formula, system, functional, remark, result
"the second intermediate in the aqueous cleavage of the Si-O bond of SiF-O at a corner of the cage Si4O6, whose other corners bear H (a cluster model of SiO2) by HF2⁻", "3 further explicit waters, etchant at 1 mol/L, associative path; at this point: adduct", ωB97M-V/SMD//B3LYP-D4, -, Wiberg bond order between the central Si and the leaving O 0.45; IAO charge on the central Si atom 1.91 e; intrinsic atomic orbital (IAO) charge of the departing oxygen -0.98 e
gaseous La(SiH3)Cl2, name: dichloro(silyl)lanthanum, ωB97M-V//ωB97X-D3(BJ), -, proportion of Si 3p character in the vertically ionised molecular orbital 59 %; proportion of La 5d character in the vertically ionised molecular orbital 13 %; proportion of H 1s character in the vertically ionised molecular orbital 9 %; proportion of La 6s character in the vertically ionised molecular orbital 6 %; proportion of Si 3s character in the vertically ionised molecular orbital 5 %; fraction of the vertically ionized orbital outside the occupied free-atom shells 5 %
"bare diamond(100), with symmetric dimers (2×1)", 1.01 nm² supercell, HSE06//r²SCAN+rVV10, r2SCAN+rVV10's magnetism here may be an artefact, highest occupied energy level of the slab with respect to vacuum -6.35 eV; conduction band edge position of the slab vs. vacuum -3.80 eV
"dried amorphous SiO2, with strained, exposed Si and 1.4 free OH per nm²", "C atom (bonded to 2 C and S) of intact adsorbed PhSH, coverage 0.69 per nm²", PBEsol ΔSCF on r²SCAN+rVV10 geometries, "not checked against measurements; one small patch, and a learned potential made the glass; the surface is metastable, as it has a lower form", core-level C 1s binding-energy shift (relative to C bonded to 2 C and S in gaseous PhSH) 0.52 eV